First-principles data

formula, system, functional, remark, result
gas-phase conversion of SiF4 to SiF3SCH3 via protonolysis by CH3SH with release of HF, -, r2SCAN-D4//ωB97X-D3(BJ), -, H(products) − H(reactants) at 298 K 89.9 kJ mol⁻¹
"*Si3H8 + *F → *SiH3SiH2SiH2 + *HF on MoSi2(10-11) (hexagonal, Si-terminated)", -, harmonic transition-state theory on rev-vdW-DF2, this method missed its lab check on barriers; the surface itself rearranges, log10 of the forward rate constant in site⁻¹ s⁻¹ at 200 °C and unit coverages -4.2; log10 of the forward rate constant in site⁻¹ s⁻¹ at 300 °C and unit coverages -1.3; log10 of the forward rate constant in site⁻¹ s⁻¹ at 400 °C and unit coverages 0.7
(111) face of Si with one Si–H bond per top-layer atom, "ordered monolayer of the alkene C8H3F5 (Si-H* + R-CH=CH2 → Si-CH2CH2R*, R = pentafluorophenyl), molecular coverage 2.61 nm⁻², 1 per periodic cell", rev-vdW-DF2, not checked against measurements, reaction energy per molecule relative to the uncoated surface and gas-phase molecules (negative = favorable) -1.63 eV; area-normalised energy of reaction between the uncoated substrate and the vapour (negative when exothermic) -4.3 eV/nm²
amorphous In-Zn-O with In:Zn = 1:3, "Zn atom (bonded to 3 O and 1 H; to 4 O without the defect; 1.75 Å from the defect) at an O vacancy with one H 3.2 Å away (charge -1; as H on metal; the missing O was bonded to 4 Zn; the metals nearest to the vacant site are Zn at 1.5 Å, Zn at 1.6 Å, Zn at 2.0 Å, Zn at 2.7 Å and Zn at 3.2 Å)", r²SCAN, "such values missed their lab check; a learned potential made the glass; it may ionize in a larger cell; metals trap two of the electrons, and in HSE06 such forms are almost never as stable as charge +1", ⁶⁷Zn quadrupolar coupling constant C_Q 22.5 MHz; asymmetry parameter of the nuclear quadrupole interaction 0.34
isolated Zr atom on substrate-free 1H-WS2 single layer with two side-by-side through-thickness S divacancies, -, HSE06+rVV10 on r2SCAN+rVV10 geometries, the same calculation in r2SCAN+rVV10 missed its lab check, "energy at the top of the pass-through barrier, relative to the atom far from the sheet -3.48 eV; ETS for penetration vs. adatom on the pristine sheet -1.14 eV"
InGaZnO4, "recoiling O atom, layered, Ga/Zn-ordered structure, axes b < a < c, bonded to 2 Ga and 2 Zn, 182-atom cell at 0 K, kicked about 3° off [-100], 58° from pointing at a bonded neighbour, on a line that passes 0.5 Å from the Ga atom 3.9 Å ahead, one trajectory after a recoil of 24.8 eV", RPBE on r2SCAN geometries, "not checked against measurements; may be off, as a trajectory didn't conserve energy well", excess potential energy ΔE_pot over the pristine lattice at the trajectory's highest-energy snapshot 18.17 eV
low quartz (SiO2), "potassium in an interstitial position adjacent to carbon incorporated on the oxygen sublattice, most favourable atomic arrangement for each defect charge", r²SCAN, not checked against measurements, "minimum principal component of the elastic dipole tensor, charge state -1, Fermi level at the valence band maximum (positive for expansion) 5.2 eV; intermediate principal value of the elastic dipole tensor (positive = expansive) for charge state -1, Fermi level at the VBM 5.8 eV; highest principal component of the elastic dipole tensor, P_max (charge state -1, Fermi level at the valence band maximum, positive for expansion of the host) 11.3 eV"
4H polytype of SiC (P6₃mc) with cadmium substituted for 6.25% of its silicon atoms (3.0×10²¹ dopants per cm³), "periodic neutral impurity centers of 3m symmetry, hexagonal site with a first shell of 4 C, pristine r2SCAN lattice vectors, non-SOC calculation", r²SCAN, "not checked against measurements; another form is close in energy, and other methods may prefer it; the valence band edge is ill-defined", "calculated second-lowest minority-spin impurity band in the forbidden gap, mean energy relative to the valence band edge 0.81 eV; calculated lower edge of the second-lowest minority-spin impurity band in the band gap relative to the VBM 0.26 eV; calculated top of the second-lowest minority-spin impurity band in the gap above the valence band edge 1.14 eV; fractional occupancy of the second-lowest impurity band in the band gap, minority spin 5 %; localization on Cd of the next-to-lowest minority-spin impurity band in the gap 21 %; proportion of the second-lowest in-gap impurity band localised on the neighbours of Cd (minority spin) 57 %"